First-principles data

We ran DFT (r2SCAN) on N on O's site next to P on Ge's site in alpha-quartz GeO2 (space group P3121) (charge 0, C1 symmetry) and found that its P-N bond distance at the defect site is 1.542 Å and its net spin magnetic moment is 0 μ_B.